Calculated properties

Formula  Space group  System  Functional  Electron work function [eV]
Gd1 In1 Pd1  Pnma  (101)-oriented surface  DFT (r2SCAN)  4.0
Sc3C  R-3m  (0001) surface  r²SCAN+rVV10  4.0
Ca1 Ga4 Ir4 La1  P4/mmm  (001)-oriented surface  DFT (r2SCAN)  2.7
Hf2 N1 Zr1  C2/c  (30-1)-oriented surface  DFT (r2SCAN)  3.2
Pt2Ge5  C2/c  (100) surface  DFT (r2SCAN)  4.7
Fe3 Si1 Zr2  P63/mmc  (10-10)-oriented surface  DFT (r2SCAN)  3.9
Pt3 Sr2  Cmce  (131)-oriented surface  DFT (r2SCAN)  3.1
Cu1 Si2 Ti2  P4/mbm  (211)-oriented surface  DFT (r2SCAN)  4.3
B2 OsAl  -  (111)-oriented surface  DFT (r2SCAN)  4.9
B4 Ni1 Sc1  Pbam  (041)-oriented surface, spin-restricted  DFT (r2SCAN)  4.5
As2 Sb1 Sc5  Pnma  (011)-oriented surface  r²SCAN+rVV10  3.9
Bi1 Gd3 O3  C2/m  (100)-oriented surface  r²SCAN+rVV10  2.4
As3 Te4  R-3m  (0001)-oriented surface  DFT-LDA  4.5
La2CuO4  Cmce  (131) surface  DFT (r2SCAN)  4.5
Pd2AuHg  Fm-3m  (110) surface  DFT (r2SCAN)  4.8
Mo1 Nb2 Ti3  P21/m  (012)-oriented surface  DFT (r2SCAN)  4.2
Fe1 Mo4 Ta5  P4/mmm  (001)-oriented surface  DFT (r2SCAN)  4.1
Ni3N  P6322  (10-11) surface, no spin  DFT (r2SCAN)  4.5
C3 Ta1 Ti5  C2/m  (10-1)-oriented surface  DFT (r2SCAN)  3.5
Ti2VMo2  R-3m  (01-15) surface  DFT (r2SCAN)  4.5
C3 O2 Y8  C2/m  (221)-oriented surface  DFT (r2SCAN)  2.5
Ni2TiSn  Fm-3m  (111) surface, no spin  DFT (PBEsol)  4.7
C49 titanium digermanide  -  (131)-oriented surface  DFT (r2SCAN)  4.5
In2 K1 Pt2  I4/mmm  (001)-oriented surface  r²SCAN+rVV10  2.5
Ga2 Sc5 Tl1  I4/mcm  (102)-oriented surface  r²SCAN+rVV10  3.9
As1 In1 Pd5  P4/mmm  (101)-oriented surface  DFT (PBEsol)  4.6
Pb3 Se4 Tl1  Cmmm  (201)-oriented surface  r²SCAN+rVV10  4.7
Ba4 Pt1  P2/m  (101)-oriented surface  r²SCAN+rVV10  2.4
Lu3 Tl1  P63/mmc  (0001)-oriented surface  DFT (r2SCAN)  3.7
ZrTiIr  Pnma  (210) surface  DFT (r2SCAN)  4.1
Ca2 Ga3  Immm  (010)-oriented surface  DFT (r2SCAN)  3.7
L21 TbPd2Sn  -  (110)-oriented surface  DFT (r2SCAN)  3.4